Computed values

HSE predicts that Hg2MgZn3SSe5 (space group Cm) has an energy of mixing from Hg2Zn4SSe5 and Hg2Mg4SSe5 in the Cm structure of 0.161 meV/atom.